DFT results

## LiSc2Te3 [Immm]
r2SCAN+rVV10 results
per-atom electron population of the occupied Sc(3d) states: 1.8
Sc 3d-band center vs. EF (occupied states): -3.10 eV
per-atom electron population of the occupied Te(5s) states: 1.7
Te 5s-band center vs. EF (occupied states): -12.26 eV
per-atom electron population of the occupied Te(5p) states: 4.8
Te 5p-band center vs. EF (occupied states): -3.88 eV

## CuGe3La [P2/m]
DFT (r2SCAN) results
per-atom electron population of the occupied Ge(4s) states: 1.4
Ge 4s-band center vs. EF (occupied states): -8.85 eV
per-atom electron population of the occupied Ge(4p) states: 2.8
Ge 4p-band center vs. EF (occupied states): -3.33 eV

## As2Ra3S8 [P-3m1]
r2SCAN+rVV10 results
per-atom electron population of the occupied As(4s) states: 1.4
VBM-referenced center of mass of the occupied As 4s partial DOS: -12.99 eV
per-atom electron population of the occupied As(4p) states: 2.8
per-atom electron population of the occupied S(3p) states: 4.9
VBM-referenced center of mass of the occupied S 3p partial DOS: -1.81 eV

## HfTi2N3 [Immm]
DFT (r2SCAN) results
per-atom electron population of the occupied Hf(5d) states: 2.3
Hf 5d-band center vs. EF (occupied states): -5.11 eV
per-atom electron population of the occupied Ti(3d) states: 2.5
Ti 3d-band center vs. EF (occupied states): -3.71 eV
per-atom electron population of the occupied N(2p) states: 4.2
N 2p-band center vs. EF (occupied states): -5.55 eV

## Ag9La11Rh4 [Cmmm]
DFT (r2SCAN) results
per-atom electron population of the occupied Ag(4d) states: 9.7
Ag 4d-band center vs. EF (occupied states): -4.97 eV

## CN3Zr4 [Pm-3m]
DFT (r2SCAN) results
per-atom electron population of the occupied Zr(4d) states: 2.5
Zr 4d-band center vs. EF (occupied states): -4.20 eV
per-atom electron population of the occupied C(2p) states: 3.3
C 2p-band center vs. EF (occupied states): -3.70 eV
per-atom electron population of the occupied N(2p) states: 4.2
N 2p-band center vs. EF (occupied states): -5.14 eV

## BaGa2Zn [R-3m]
DFT (r2SCAN) results
per-atom electron population of the occupied Ba(5p) states: 5.9
Ba 5p-band center vs. EF (occupied states): -13.73 eV
per-atom electron population of the occupied Zn(3d) states: 9.9
Zn 3d-band center vs. EF (occupied states): -7.59 eV
per-atom electron population of the occupied Ga(4s) states: 1.5
Ga 4s-band center vs. EF (occupied states): -5.72 eV

## Ag6O8Te [R-3]
DFT (r2SCAN) results
per-atom electron population of the occupied O(2p) states: 4.8
VBM-referenced center of mass of the occupied O 2p partial DOS: -4.31 eV